Computed values

1. Na2FeIrO6 (P21/c): r2SCAN+U ρ 6.01 g/cm^3, formation energy ΔEcp relative to the most competing phases 37 meV atom⁻¹, electronic density of states at the Fermi level N(EF) 0.34 per eV per atom
2. CrIr2Ag (C2/m): r2SCAN ρ 15.59 g/cm^3, formation energy ΔEcp relative to the most competing phases 66 meV atom⁻¹, atomization energy per atom 5.27 eV/atom, electronic density of states at the Fermi level N(EF) 0.60 per eV per atom
3. Mo2SiO5 (C2/m), NM calculation: r2SCAN ρ 5.27 g/cm^3, atomization energy per atom 5.99 eV/atom
4. Nb2Mn2Si (C2/m): r2SCAN ρ 7.47 g/cm^3, formation energy ΔEcp relative to the most competing phases 44 meV atom⁻¹, atomization energy per atom 5.15 eV/atom, electronic density of states at the Fermi level N(EF) 0.64 per eV per atom
5. Sc3Se5 (P-1): r2SCAN+rVV10 ρ 4.58 g/cm^3, formation energy ΔEcp relative to the most competing phases 29 meV atom⁻¹, atomization energy per atom 5.09 eV/atom
6. NiHfS3 (R-3): r2SCAN+rVV10 ρ 6.02 g/cm^3, formation energy ΔEcp relative to the most competing phases 66 meV atom⁻¹, atomization energy per atom 5.39 eV/atom
7. Ag5H2F12 (P21/c): r2SCAN ρ 5.27 g/cm^3, formation energy ΔEcp relative to the most competing phases 12 meV atom⁻¹, atomization energy per atom 2.94 eV/atom
8. magnesium selenide (MgSe) (I-43d): r2SCAN ρ 3.38 g/cm^3, formation energy ΔEcp relative to the most competing phases 132 meV atom⁻¹, atomization energy per atom 3.46 eV/atom; vs measured: MgSe (phase not stated): cohesive energy 662 kJ/mol, or 3.43 eV per atom (heats of formation); MgSe (rock salt, Fm-3m): density 4.21 g/cm³
9. Ba3Sb2P4 (P21): r2SCAN ρ 4.49 g/cm^3, formation energy ΔEcp relative to the most competing phases 53 meV atom⁻¹, atomization energy per atom 3.67 eV/atom
10. ordered Mg0.5Hg0.5S (Pna21): r2SCAN+rVV10 ρ 5.01 g/cm^3, formation energy ΔEcp relative to the most competing phases 55 meV atom⁻¹, atomization energy per atom 3.09 eV/atom
11. Co3Cd3In4 (R-3m): r2SCAN ρ 7.91 g/cm^3, atomization energy per atom 2.50 eV/atom, electronic density of states at the Fermi level N(EF) 0.399 per eV per atom
12. ScGa3O6 (Cm): r2SCAN ρ 5.22 g/cm^3, formation energy ΔEcp relative to the most competing phases 18 meV atom⁻¹, atomization energy per atom 5.47 eV/atom
13. BaAgZnO3 (Amm2): r2SCAN ρ 6.69 g/cm^3, formation energy ΔEcp relative to the most competing phases 53 meV atom⁻¹, atomization energy per atom 4.06 eV/atom, electronic density of states at the Fermi level N(EF) 0.16 per eV per atom
14. FeGaAlRhO6 (P3m1): r2SCAN+U ρ 5.73 g/cm^3, formation energy ΔEcp relative to the most competing phases 79 meV atom⁻¹
15. InC2 (P-3): r2SCAN+rVV10 ρ 5.03 g/cm^3, formation energy ΔEcp relative to the most competing phases 37 meV atom⁻¹, atomization energy per atom 5.98 eV/atom, electronic density of states at the Fermi level N(EF) 0.18 per eV per atom
16. RbKO (R-3m): r2SCAN ρ 3.29 g/cm^3, atomization energy per atom 2.58 eV/atom
17. BiGa3O6 (P63/mmc): r2SCAN+rVV10 ρ 8.24 g/cm^3, formation energy ΔEcp relative to the most competing phases 305 meV atom⁻¹, atomization energy per atom 4.53 eV/atom
18. AlMoSiO5 (Pmc21): r2SCAN ρ 4.07 g/cm^3, formation energy ΔEcp relative to the most competing phases 93 meV atom⁻¹, atomization energy per atom 6.18 eV/atom
19. Cs4Na2Cu4CoAlF24 (P1): r2SCAN+U ρ 4.24 g/cm^3, formation energy ΔEcp relative to the most competing phases -5 meV atom⁻¹
20. PtSi2As4 (P-1), NM calculation: r2SCAN+rVV10 ρ 6.10 g/cm^3, atomization energy per atom 4.29 eV/atom
21. Bi3GaSe6 (P-3m1): r2SCAN+rVV10 ρ 6.77 g/cm^3, formation energy ΔEcp relative to the most competing phases 93 meV atom⁻¹, atomization energy per atom 3.10 eV/atom
22. Mo2O3 (R-3c): r2SCAN+U ρ 6.74 g/cm^3, formation energy ΔEcp relative to the most competing phases 84 meV atom⁻¹
23. RbSn2P2 (R-3m): rev-vdW-DF2 ρ 4.65 g/cm^3, formation energy ΔEcp relative to the most competing phases 2 meV atom⁻¹, electronic density of states at the Fermi level N(EF) 0.33 per eV per atom
24. KTlBr4 (I41/a): r2SCAN+rVV10 ρ 4.49 g/cm^3, formation energy ΔEcp relative to the most competing phases -16 meV atom⁻¹, atomization energy per atom 2.60 eV/atom